First-principles data

crystal, space group, system, functional, remark, result
corundum (Al2O3), -, "H interstitial defect, charge 0, spin 1/2, about S6 symmetry, nucleus: O with 4 Al at 1.86 to 1.98 Å and 1 H at 2.03 Å, 2.03 Å from the atom with the most spin, mean of 6 alike", r2SCAN on HSE06 geometries, this charge is never the stable one; in a test radical the isotropic part was over 25% off the all-electron value, isotropic ¹⁷O hyperfine constant A_iso -42.2 MHz; A_dip(¹⁷O) (A∥ = A_iso + 2A_dip) -9.75 MHz
β-Ga2O3, -, "missing Ga atom, charge -2, spin 1/2, on the Ga site with 4 O at a mean 1.84 Å, about Cs symmetry, nucleus: O with 2 Ga at 1.98 Å, with the most spin", PBEsol on HSE06 geometries, the state is in doubt, isotropic ¹⁷O hyperfine constant A_iso -26.0 MHz; A_dip(¹⁷O) (A∥ = A_iso + 2A_dip) -109 MHz; e²qQ/h for ¹⁷O -10.8 MHz; spin density integrated over the atom's Voronoi cell 0.755 electrons
baddeleyite-type HfO2, -, "W interstitial defect, charge -1, spin 1/2, about C1 symmetry, nucleus: O with 1 W at 2.11 Å and 3 Hf at 2.11 to 2.17 Å, 2.11 Å from the atom with the most spin", r2SCAN on HSE06 geometries, in a test radical the isotropic part was over 25% off the all-electron value, isotropic ¹⁷O hyperfine constant A_iso -5.85 MHz; A_dip(¹⁷O) (A∥ = A_iso + 2A_dip) -6.19 MHz
wurtzite ZnO, P63mc, "interstitial O, charge +1, spin 1/2, about C1 symmetry, nucleus: O with 1 O at 1.32 Å and 2 Zn at 2.07 Å, part of the defect and with the most spin, mean of 2 alike", r2SCAN on HSE06 geometries, in a test radical the isotropic part was over 25% off the all-electron value, isotropic ¹⁷O hyperfine constant A_iso -57.8 MHz; A_dip(¹⁷O) (A∥ = A_iso + 2A_dip) -71.2 MHz
low quartz (SiO2), -, "Os-for-Si substitution, charge +1, spin 1/2, about C2 symmetry, nucleus: O with 1 Si at 1.67 Å and 1 Os at 1.83 Å, 1.83 Å from the atom with the most spin, mean of 2 alike", r2SCAN on HSE06 geometries, in a test radical the isotropic part was over 25% off the all-electron value, isotropic ¹⁷O hyperfine constant A_iso -13.7 MHz; A_dip(¹⁷O) (A∥ = A_iso + 2A_dip) -17.9 MHz
argutite (GeO2), -, "missing Ge atom, charge 0, spin 1, about Cs symmetry, nucleus: O with 1 O at 1.23 Å, part of the defect and with the most spin", DFT-HSE06, "a lower, rearranged state exists; the state is in doubt; the ground state is unsure", isotropic ¹⁷O hyperfine constant A_iso -56.6 MHz; A_dip(¹⁷O) (A∥ = A_iso + 2A_dip) 58.3 MHz; e²qQ/h for ¹⁷O -7.66 MHz; η 0.45; spin density integrated over the atom's Voronoi cell 1.208 electrons; atomic s spin population ρs (PAW sphere) 0.020 electrons
monoclinic ZrO2, P21/c, "Fe on Zr's site, charge +1, spin 5/2, about C1 symmetry, nucleus: O with 1 Fe at 1.96 Å and 3 Zr at 2.19 to 2.56 Å, 1.96 Å from the atom with the most spin", DD-PBE0 on HSE06 geometries, -, isotropic ¹⁷O hyperfine constant A_iso -4.02 MHz; A_dip(¹⁷O) (A∥ = A_iso + 2A_dip) 1.66 MHz; e²qQ/h for ¹⁷O -4.19 MHz; spin density integrated over the atom's Voronoi cell 0.037 electrons
HfZrO4, Pc, "missing Zr atom, polar orthorhombic phase, Hf and Zr in alternate (001) planes, charge -3, spin 1/2, about C1 symmetry, nucleus: O with 1 Hf at 2.12 Å, 1 Zr at 2.13 Å and 1 O at 2.20 Å, with the most spin", DFT-HSE06, this charge is never the stable one, isotropic ¹⁷O hyperfine constant A_iso -45.7 MHz; A_dip(¹⁷O) (A∥ = A_iso + 2A_dip) -123 MHz; e²qQ/h for ¹⁷O -13.5 MHz; η 0.30; spin density integrated over the atom's Voronoi cell 0.813 electrons; atomic s spin population ρs (PAW sphere) 0.012 electrons
InGaZnO4, P2/m, "Li-for-Zn substitution, Ga and Zn ordered in rows, charge 0, spin 1/2, about C1 symmetry, nucleus: O with 1 Ga at 1.91 Å, 1 Li at 2.03 Å and 1 Zn at 2.03 Å, with the most spin", DD-PBE0 on HSE06 geometries, -, isotropic ¹⁷O hyperfine constant A_iso -49.9 MHz; A_dip(¹⁷O) (A∥ = A_iso + 2A_dip) -127 MHz; e²qQ/h for ¹⁷O -13.8 MHz; spin density integrated over the atom's Voronoi cell 0.843 electrons
MgO, -, "magnesium–oxygen divacancy, charge +1, spin 1/2, about C4v symmetry, nucleus: O with 5 Mg at 2.02 to 2.06 Å, 3.07 Å from the atom with the most spin, mean of 4 alike", r2SCAN on HSE06 geometries, in a test radical the isotropic part was over 25% off the all-electron value, isotropic ¹⁷O hyperfine constant A_iso -4.12 MHz; A_dip(¹⁷O) (A∥ = A_iso + 2A_dip) -6.08 MHz